DFT-PBEsol predicts that the (0 1 0) facet of MoTiHf2C4 (C2/m) (4.7 Å thick) has a γ_surf of 3.6 J/m2.

DFT-PBEsol gives the (010) surface of Bi3SbSeTe5 (Cm) (8.6 Å film) a theoretical direct gap Eg,dir of 0.752 eV.

optB88-vdW predicts that PbCdSe2 (P4/mmm) has a K0 of 50 GPa.

rev-vdW-DF2 predicts that a Sb_Te center (site 1 of 3) in MoWSTe3 (P-3m1) (1 of 18 replaced) has a theoretical HOMO-LUMO energy gap ΔEHL of 0.000 eV.